Computed values

non-crystalline InGaZnO4, O atom (of a hydroxyl; neighbours Ga at 2.02 Å (which has 5 O), In at 2.28 Å (6 O), In at 2.33 Å (5 O); H at 0.983 Å; 0.98 Å from the defect) at interstitial H (charge +1; as a hydroxyl; nearest metals In at 2.5 Å, In at 2.7 Å, In at 2.7 Å, Ga at 2.7 Å and Ga at 2.8 Å), 1 eV line broadening, absolute energy scale set by the measured peak of ZnO; r2SCAN with a full core hole (remark: such values missed their lab check; a learned potential made the glass); oxygen K-edge photoabsorption onset (defined by σ reaching 0.25 Mb) 533.42 eV; centroid energy of the O K-edge absorption spectrum between 528 and 548 eV 539.40 eV; energy position of peak 1 of 4 in the O K-edge X-ray absorption near-edge structure 534.9 eV; energy of the 2nd of 4 maxima in the oxygen K-edge X-ray absorption spectrum 536.8 eV; O K-edge XANES peak position (peak 3 of 4) 538.8 eV; E_peak (O K-edge XAS, peak 4 of 4) 543.5 eV